Simulation summary

| crystal | symmetry | method | net magnetization [Bohr magnetons per atom] |
|---|---|---|---|
| Br2 Hf1 O1 | Immm, orthorhombic | vdW-DF-cx | 0.00 |
| Ga2 N4 Sn1 Zn1 | Pc, monoclinic | HSE06 | 0.00 |
| Cl4 Cu7 S3 | R3, rhombohedral | r2SCAN | 0.00 |
| Al2 Te5 | I4/m, tetragonal | r²SCAN+rVV10 | 0.00 |